Within r2SCAN with independent particles and HSE06's gap, at 440 nm, ZnMg2Te3 (space group Cc, #9) (gap: HSE06, wavelength: 440, thickness: 500) is found to have a refractive index n at 440 nm (below the direct band gap) of 2.84 and a birefringence at 440 nm (if below the direct band gap) of 0.031.